Compound & Symmetry & System & Functional & Remark & Work function Φ [eV] \\
\hline
VW₂CN₂ & P6̄m2 & (112̄0) slab, 4.3 Å film & optB88-vdW & - & 4.20 \\
Ru₂Pt₂NiAl₅ & P4/mmm & (110) slab, 8.6 Å film & HSE06 & - & 4.93 \\
Co₂Se₃ & - & (0001)-oriented slab, about 10 Å thick & PBEsol+SOC & doubtful: the cells may differ in a second way, such as a distortion that only some of them made, so their differences needn't come from the stated change & 4.81 \\
Ba3Mg2Zn & P4/mmm & (101) surface, 11.7 Å film & HSE06 & - & 2.59 \\
Mo₂GaC & - & (101̄0)-oriented slab, about 8 Å thick & WC & - & 3.99 \\
Ta₄Rh₅ & I4/mmm & (100) slab, 8.4 Å film & PBEsol & - & 4.30 \\
Ir₈Pt & I4/mmm & (101) slab, 13.9 Å film & r2SCAN & - & 5.29 \\
Ti₂Rh₄Ni₂B & I4/mmm & (101) slab, 8.8 Å film & PBEsol & - & 5.29 \\
TiNiGe₂ & P4/nmm & (100) slab, 7.4 Å film & HSE06 & - & 4.36 \\
Cu2GeSTe2 & Imm2 & (100) surface, 8.3 Å film & PBEsol & - & 5.05 \\
Zr₂AuC & Cmcm & (100) slab, 8.1 Å film & HISS & - & 3.45 \\
Ba₂Sr₆Ca & C2/m & (100) slab, 12.5 Å film & PBEsol & - & 2.51 \\
TaWS₂Se₂ & Cm & two-dimensional structure, 2 layers & r2SCAN+D3(BJ) & doubtful & 5.90 \\
WAs₂ & C2/m & (010) slab, 9.9 Å film & PBEsol & - & 4.81 \\
Fe₇Co & Fmmm & (110) slab, 5.9 Å film & r2SCAN & doubtful & 4.89 \\
CsK₂Au₂ & Cmc2₁ & (100) slab, 7.7 Å film & HSE06 & - & 1.89 \\